Computed values

| Crystal | Case | Functional | Remark | Result |
|---|---|---|---|---|
| Cu(111) with adsorbed CH₄ and no other surface species or termination layer | molecular adsorption, coverage 1.14 nm⁻² | rev-vdW-DF2 | the same calculation in r2SCAN+rVV10 missed its lab check | energy of adsorption, negative when adsorption is favorable -0.12 eV |
| Mo(C₆H₆)₂ adsorption on diamond(100)-(2 × 1) with both dimer atoms each bearing one H | molecular adsorption, coverage 0.99 nm⁻² | RPBE-D3//r2SCAN+rVV10 | not checked against measurements | energy of adsorption, negative when adsorption is favorable -0.49 eV |
| EtSH adsorbed on α-quartz SiO2(0001) with 9.7 geminal silanols per nm² | molecular adsorption, coverage 0.70 nm⁻² | CCSD(T)-corrected RPA+rSE//r2SCAN+rVV10 | this method missed its lab check | energy of adsorption, negative when adsorption is favorable -0.34 eV |
| SiMe3(NMe2) adsorbed on amorphous Si3N4 with 4.3 NH2 and 4.3 NH per nm² | molecular adsorption, coverage 0.86 nm⁻² | rev-vdW-DF2//r2SCAN+rVV10 | not checked against measurements; one small patch, and a learned potential made the glass; the surface is metastable, as it has a lower form | energy of adsorption, negative when adsorption is favorable -0.64 eV |
| Cu(acac)2 adsorbed on Al-terminated θ-CuAl2(001) precovered with 1.6 acac per nm² | 1.83 nm² cell, acac: acetylacetonate | rev-vdW-DF2 | this method missed its lab check on clean surfaces; the surface itself rearranges; the layer rearranges into a higher form than its reference, and a lower one may exist; it may split as it lands | Ead (negative = bound) -4.10 eV |
| HCOOH-adsorbed hydroxylated α-Al₂O₃ (0001) surface, 15.3 bridging OH groups/nm² | molecular adsorption, coverage 0.73 nm⁻² | HSE06-D3//r2SCAN+rVV10 | not checked against measurements | energy of adsorption, negative when adsorption is favorable -1.01 eV |
| atomic O adsorbed on bare TiN(111), ending in Ti | adsorbate loading of 1.08 per nm² | r2SCAN+rVV10 | this method missed its lab check; the slab's magnetism is unchecked; the slab's magnetism is probably much exaggerated | energy of adsorption, negative when adsorption is favorable -8.59 eV; adsorption energy per half O₂ molecule consumed, free O₂ as reference -5.76 eV |
| SiMe3(NMe2) adsorbed on bare RuAl(110) | molecular adsorption, coverage 1.00 nm⁻² | vdW-DF2 | the same calculation in r2SCAN+rVV10 missed its lab check | energy of adsorption, negative when adsorption is favorable -0.68 eV |
| PhMe adsorbed on Mo(110) | - | optB88-vdW//rev-vdW-DF2 | the same calculation in rev-vdW-DF2 missed its lab check | Ead (negative = bound) -2.39 eV; ΔE_form (ref. CH₄(g) and H₂(g)) 4.41 eV |
| pyridine adsorbed on hydroxylated rutile SnO2(110), with 4.7 terminal OH and 4.7 bridging OH per nm² | molecular adsorption, coverage 0.78 nm⁻² | RPBE-D3//r2SCAN+rVV10 | not checked against measurements; depends on the slab's thickness | energy of adsorption, negative when adsorption is favorable -0.66 eV |
| TiCl₄ bound to hydroxylated monoclinic HfO₂(1̄11), areal OH densities: terminal 2.3/nm², bridging 2.3/nm² | molecular adsorption, coverage 0.76 nm⁻² | RPBE-D3//r2SCAN+rVV10 | not checked against measurements; a bond of the surface opens | energy of adsorption, negative when adsorption is favorable -1.87 eV |
| EtSH adsorbed on amorphous Si2N2O with 1.7 NH2, 3.4 OH and 3.4 NH per nm² | molecular adsorption, coverage 0.85 nm⁻² | rev-vdW-DF2//r2SCAN+rVV10 | not checked against measurements; one small patch, and a learned potential made the glass; the surface is metastable, as it has a lower form | energy of adsorption, negative when adsorption is favorable -0.51 eV |